Calculations on Y5Pt2Au2 (Cmce) with DFT-r2SCAN yield a plasma energy ħω_p of 2.03 eV, an rms electron group velocity at E_F of 2.31 ×10⁵ m/s, a bulk resistivity × electron mean free path of 32.2 ×10⁻¹⁶ Ω m², a lowest plasma frequency ω_p of 1.80 eV, an ω_p,max of 2.26 eV and a resistivity × MFP along the best axis of 27.3 ×10⁻¹⁶ Ω m².

Calculations on the Mössbauer signal from 119Sn nuclei in Ba2In3Sn (Cm) with DFT-r2SCAN yield an isomer shift at Sn nuclei (CaSnO3 or SnO2 standard) of 2.16 mm/s, a tin quadrupole splitting Δ of 0.48 mm/s, a V_zz(Sn) of -5.36 ×10²¹ V/m² and a Sn-site field-gradient asymmetry parameter of 0.70.